First-principles data

Mo(NH₃)P(PF₃)* dissociation to Mo(NH₃)(PF₃)* and P* on the Mo/N termination of β-Mo₂N(001) by optB88-vdW//rev-vdW-DF2 (remark: the same calculation in rev-vdW-DF2 missed its lab check) → E_a from the adsorbed reactant 0.71 eV
the reaction BH3* → BH2* + H* on Mo(321) precovered with 10.8 F per nm², 1.11 nm² cell by rev-vdW-DF2 (remark: this method missed its lab check on clean surfaces' barriers; the layer rearranges into a higher form than its reference, and a lower one may exist) → E_a from the adsorbed reactant 0.25 eV
reaction Ir(hfac)(CO)2* → Ir(CF3C(O)CC(CF3)O)(CO)2* + H* on Ir(100), hfac: hexafluoroacetylacetonate by r2SCAN+rVV10//rev-vdW-DF2 (remark: the same calculation in rev-vdW-DF2 missed its lab check; it probably has a faster way to split) → E_a from the adsorbed reactant 0.55 eV, transition-state level on the energy profile, with the gas-phase reactant as zero -3.69 eV
CH₂CHCH(CH₂)O* → CH₂CCH(CH₂)O* + H* on Rh(100) by rev-vdW-DF2 (remark: this method missed its lab check) → E_a from the adsorbed reactant 0.79 eV
CH₃CCH* → CH₃CC* + H* on W(110) by optB88-vdW//rev-vdW-DF2 (remark: the same calculation in rev-vdW-DF2 missed its lab check) → E_a from the adsorbed reactant 1.15 eV, transition-state level on the energy profile, with the gas-phase reactant as zero -3.08 eV
SiH₃Cl* dissociation to SiH₂Cl* + H* over Si-precovered, Si-terminated tetragonal WSi₂(112) (9.6 adatoms/nm²), in-plane cell area 1.24 nm² by rev-vdW-DF2 (remark: this method missed its lab check on clean surfaces' barriers; the surface itself rearranges) → E_a from the adsorbed reactant 0.41 eV, reverse barrier height, E_b,rev, from products at infinite separation on the surface 1.20 eV, transition-state level on the energy profile, with the gas-phase reactant as zero -0.16 eV
bond cleavage in adsorbed SiBr₂I yielding SiBrI* + Br* on the Mo/Si termination of tetragonal MoSi₂(110) by RPBE//rev-vdW-DF2 → E_a from the adsorbed reactant 0.08 eV
the reaction HfCpN* → Hf(Cp)* + N* on Hf/N-terminated HfN(100) by optB88-vdW//rev-vdW-DF2 (remark: the same calculation in rev-vdW-DF2 missed its lab check) → E_a from the adsorbed reactant 2.70 eV
reaction AlH2(MeCp)* → AlH2* + (MeCp)* on Al-terminated D023-ZrAl3(110) by optB88-vdW//rev-vdW-DF2 (remark: the same calculation in rev-vdW-DF2 missed its lab check) → E_a from the adsorbed reactant 0.63 eV, transition-state level on the energy profile, with the gas-phase reactant as zero -1.94 eV
reaction Al(N(CH3)2)3* → Al(N(CH3)2)2* + N(CH3)2* on Al/Sc-terminated Al3Sc(111) precovered with 10.3 Sc per nm², in-plane cell area 2.03 nm² by optB88-vdW//rev-vdW-DF2 (remark: the same calculation in rev-vdW-DF2 missed its lab check on clean surfaces' barriers; the surface itself rearranges) → E_a from the adsorbed reactant 0.22 eV, transition-state level on the energy profile, with the gas-phase reactant as zero -3.68 eV, ΔE_a,app (covered − clean), with gas-phase reference states -2.09 eV
Si₂H₆* dissociation to 2 SiH₃* on CoSi(100) (mixed Co/Si termination) with a PF₃ coverage of 4.3 nm⁻², in-plane cell area 1.17 nm² by optB88-vdW//rev-vdW-DF2 (remark: the same calculation in rev-vdW-DF2 missed its lab check on clean surfaces' barriers; the barrier may be too high, as the path starts above the reactants' lowest state; a lower path, on which other bonds change too, may exist) → E_a from the adsorbed reactant 2.05 eV, reverse barrier height, E_b,rev, from products at infinite separation on the surface 2.52 eV, transition-state level on the energy profile, with the gas-phase reactant as zero 0.88 eV, ΔE_a,app (covered − clean), with gas-phase reference states 2.44 eV
the reaction SiH3CH3* → SiH2CH3* + H* on Si-terminated CoSi2(111) precovered with 5.4 CH3 per nm², 1.12 nm² cell by rev-vdW-DF2 (remark: this method missed its lab check on clean surfaces' barriers; the surface itself rearranges; DFT didn't follow the whole path) → E_a from the adsorbed reactant 0.51 eV, reverse barrier height, E_b,rev, from products at infinite separation on the surface 1.44 eV, transition-state level on the energy profile, with the gas-phase reactant as zero 0.17 eV
the reaction CH3NCH2* → CH2NCH2* + H* on Al-terminated Ni2Al3(10-11) by rev-vdW-DF2 (remark: this method missed its lab check) → E_a from the adsorbed reactant 0.77 eV, transition-state level on the energy profile, with the gas-phase reactant as zero -1.76 eV
the reaction Ru(CH3)Cp(CO)2* → Ru(CH2)Cp(CO)2* + H* on Ru(0001) precovered with 1.9 (Cp) per nm², 1.59 nm² cell by rev-vdW-DF2 (remark: this method missed its lab check on clean surfaces' barriers) → E_a from the adsorbed reactant 0.56 eV, transition-state level on the energy profile, with the gas-phase reactant as zero -2.31 eV
reaction HBr* → Br* + H* on Sc/Si-terminated ScSi(010) (axes c < a < b) by RPBE//rev-vdW-DF2 (remark: the saddle is mainly another motion than the bond's breaking) → E_a from the adsorbed reactant 0.05 eV, transition-state level on the energy profile, with the gas-phase reactant as zero 0.00 eV
CH₃CH₂I* → CH₃CHI* + H* on Co(0001) by rev-vdW-DF2 (remark: this method missed its lab check; the path may rise further; only an estimate, as no saddle converged; a reactant or product has no intact minimum; further bonds break past the saddle) → E_a from the adsorbed reactant 0.01 eV, transition-state level on the energy profile, with the gas-phase reactant as zero -1.05 eV
decomposition of Si₃H₈* into SiH₃SiH₂SiH₂* and H* over Si-terminated C54 TiSi₂(111) with CH₃ preadsorbed at 10.3 × 10¹⁴ cm⁻², in-plane cell area 1.36 nm² by rev-vdW-DF2 (remark: this method missed its lab check on clean surfaces' barriers; the surface itself rearranges; it may split as it lands; the layer has a lower arrangement that the search missed; the layer rearranges into a lower form than its reference; may include a further rebuilding of the surface; the barrier may be too low, as DFT didn't follow the whole path) → E_a from the adsorbed reactant 1.73 eV
the reaction SiBr2Cl* → SiBr2* + Cl* on Si-terminated HfSi(210) (axes b < c < a) by optB88-vdW//rev-vdW-DF2 (remark: the same calculation in rev-vdW-DF2 missed its lab check) → E_a from the adsorbed reactant 0.14 eV
cleavage of Si₂Cl₆* into SiCl₂SiCl₃* and Cl* on NiSi(111) with Ni/Si termination and 5.2 preadsorbed Cl per nm², in-plane cell area 1.16 nm² by optB88-vdW//rev-vdW-DF2 (remark: the same calculation in rev-vdW-DF2 missed its lab check on clean surfaces' barriers; the barrier may be too high, as the path starts above the reactants' lowest state; the layer rearranges into a higher form than its reference, and a lower one may exist; the search may have missed a lower arrangement of the layer) → E_a from the adsorbed reactant 1.58 eV, transition-state level on the energy profile, with the gas-phase reactant as zero 0.91 eV, ΔE_a,app (covered − clean), with gas-phase reference states 1.17 eV
CH₂C(O)CHCHCHCH* → CH₂C(O)CHCHCHC* + H* on Pt(111) by optB88-vdW//rev-vdW-DF2 (remark: the same calculation in rev-vdW-DF2 missed its lab check) → E_a from the adsorbed reactant 0.93 eV
CHCCC* → CCCC* + H* on Al/Ru-terminated RuAl(110) by r2SCAN+rVV10//rev-vdW-DF2 (remark: the same calculation in rev-vdW-DF2 missed its lab check; the slab's lower magnetic state isn't used) → E_a from the adsorbed reactant 0.65 eV
reaction cyclo[CCCH2CCHCHCHCH]* → CH2CCHCHCHCHCC* on Al/Cu-terminated θ-CuAl2(101) by RPBE//rev-vdW-DF2 → E_a from the adsorbed reactant 1.10 eV